According to DFT (r2SCAN), an Ag$_{\mathrm{Ca}}$[0] center in CaAgCu$_4$ (space group F$\bar{4}$3m, cubic) (24-atom cell) has an average outward displacement of the defect's nearest neighbors of -0.059 Å and a maximum atomic displacement in the host lattice of 0.066 Å.